First-principles data

Q: What does PBE give for VWN2 (space group Imm2) (-1% uniaxial strain along [100])?
A: The volume is 9.5 Å³ per atom.

Task: estimate the revPBE+D3(BJ) result for Ga4NP3 (space group P-4m2).
Answer: mean electron mass 0.10 electron masses

Q: What does WC give for In2Sc2YN5 (space group R3m)?
A: The computed smallest direct gap is 1.697 eV.

Q: What does PBEsol give for B20 cobalt monosilicide ((111) in-plane biaxial strain of +2.4%, no out-of-plane cell relaxation)?
A: The lowest optical phonon at the zone centre (negative if imaginary) is 172.3 cm⁻¹.